DFT-PBEsol predicts that a (001) slab of germanium (Ge) (13.0 Å thick hydrogen-passivated film) (remark: doubtful: it includes the strain energy of another functional's geometry) has a surface energy relative to the bulk and H2 molecules of 0.387 J/m². DFT-PBEsol predicts that a (110) slab of gallium(III) antimonide (GaSb) (No. 123) (11.6 Å slab) has a work function of 4.4 eV. As measured, GaSb (F-43m) has a work function of 4.76 eV (single crystal, (110) face, p-type). DFT (LDA) predicts that the (010) surface of YSc2N3 (Immm) (4.6 Å film) (remark: doubtful: it includes the strain energy of another functional's geometry) has a surface energy of 1.4 J/m². MACE-MPA-0 (machine-learned potential) gives TiScLa2O6 (No. 87) a highest zone-centre vibration of the computed cell of 621.7 cm⁻¹.